{"formula": "α-cristobalite SiO2(101) with a single-silanol density of 4.9 nm⁻²", "case": "band of the wag of CH2 bonded to two C (mixed with the twist of CH2 bonded to two C; 4 modes per cell) at the reacting site after the step O-H* + Ir(EtCp)(cod) → O-Ir(cod)* + EtCpH (cod = 1,5-cyclooctadiene), supercell cross-section 1.6 nm²", "xc": "PBEsol", "remark": "not checked against measurements; another conformer than in r2SCAN+rVV10; the product may have lower forms; rough, from few k-points", "per-cell infrared absorption intensity summed over x and y in the surface plane [km/mol]": 11}
{"formula": "amorphous Si3N4 with 4.3 NH2/nm² and 4.3 NH/nm²", "case": "band of the scissor of NH2 bonded to Si (3 modes per cell) at the reacting site before the step N-H* + Hf(NMe2)4 → N-Hf(NMe2)3* + HNMe2, supercell cross-section 1.2 nm²", "xc": "PBEsol", "remark": "not checked against measurements; one small patch, and a learned potential made the glass; rough, from few k-points", "per-cell infrared absorption intensity summed over x and y in the surface plane [km/mol]": 76}